We ran r²SCAN on a neutral Co vacancy (next to 10 Co and 2 Rh) in intermetallic RhCo8 in I4/mmm (27-atom simulation cell) and found that its density of states within about 0.4 eV of the Fermi level is 0.772 states/eV per atom, its spin polarisation near the Fermi level is -60.76 %, its net spin moment of the cell is 45.76 μB and its largest spin moment on one atom is 2.033 μB.